First-principles data

Y₄O₃S₃ (space group Pm, No. 6) by PBEsol → average Y nearest-neighbor distance 2.251 Å
ordered W₀.₅Mo₀.₅Te₂, two-dimensional structure by PBE (remark: doubtful: the average over energy may be far from the value at the Fermi level itself, and can even change the other way) → DOS near EF (about ±0.4 eV) 0.253 states/eV per atom
(110) zinc-blende magnesium selenide surface, 4.2 Å thick film by HSE06@PBE → theoretical smallest direct gap 4.017 eV; vs expt.: bulk MgSe (zinc blende, F-43m): band gap 4.05 eV (300 K)
WO3 (space group P-421m), Nb substituting for W, 1 in 8 by r2SCAN → a-axis length 7.608 Å, lattice parameter c 3.910 Å, ⟨dNN⟩ (dopant site, 6-fold coordination) 1.979 Å, volumetric strain based on volume per atom 0.892 %
(10-10) NiAs-type nickel monotelluride surface (space group P6₃/mmc, No. 194), 6.9 Å thick film by PBEsol → DOS near EF (about ±0.2 eV) 0.542 states/eV per atom
Ti₂CoNiSi₈ (space group Cmmm, No. 65), neutral interstitial Ni, periodic cell with 24 atoms by r2SCAN → DOS near EF (about ±0.4 eV) 0.322 states/eV per atom
indium(III) antimonide (space group P4/nmm, No. 129), two-dimensional structure, thickness of 3 layers by PBE+D3(BJ) → cleaving energy 0.9 J m-2
VW₄Ge₃Si₇ (space group Cm, No. 8), neutral missing Si atom (site 6 of 7), periodic cell with 30 atoms by PBEsol → average nearest-neighbor outward relaxation at the defect site -0.034 Å, displacement d_max of the most displaced host atom 0.212 Å
Pb₄Zr₂TiSnO₁₂ (space group I4mm, No. 107) by LDA → heat of formation -2.5 eV per atom
Pt5S5Se3Te2 (space group Cm), Bi substituting for Pt (next to 1 S, 3 Se and 2 Te), 10% Bi by PBE+D3(BJ) → DOS near EF (about ±0.4 eV) 0.266 states/eV per atom
InGaAlN₃ (space group P3m1, No. 156), neutral interstitial Al, periodic cell with 36 atoms by PBEsol → displacement d_max of the most displaced host atom 1.800 Å
(110) niobium(IV) carbide surface (space group F-43m, No. 216), 8.5 Å thick film by LDA (remark: doubtful: it includes the strain energy of another functional's geometry) → surface energy γ 2.3 J m-2; vs expt.: NbC (Fm-3m): mean surface energy 2.35 J/m²
ScAlO3 (space group R3c), (11-20) surface, 5.1 Å film by PBE → EA 2.6 eV
MoSnSi (space group P3₂12, No. 153), Al incorporated on the Sn sublattice, doped with 16.7% aluminum by RPBE → theoretical electronic gap between occupied and empty levels 0.000 eV
ordered Si₀.₅Ge₀.₅ (space group I-4m2, No. 119) by PBEsol → theoretical E_gap 0.4 eV; vs expt.: Si0.5Ge0.5 (alloy, amorphous): optical gap 1.45 eV (film, hydrogenated a-Si,Ge:H, about 50 at.% Ge, glow discharge, Tauc plot)
PdSeS (space group Pca2₁, No. 29) by revPBE (remark: doubtful: it includes the strain energy of another functional's geometry) → heat of formation -0.2 eV per atom